crystal, case, functional, remark, "avg. ICOHP(Ga–N) before modification (intact back bonds, lifted surface Ga bound to 2 added F) [eV]", average ICOHP of the intact Ga–N back bonds after modification for a lifted surface Ga atom bonded to 2 added F [eV]
"(0001) surface of GaN, three quarters of its topmost gallium atoms capped by OH and the remainder by H2O, following adsorption of 5.7 HF per square nanometer", surface unit cell of 1.05 nm², r2SCAN+rVV10, "a rebuilt layer, which a real surface needn't reach; from a provisional projection; the polar slab has an unscreened field; the starting surface has a lower form", -5.64, -4.18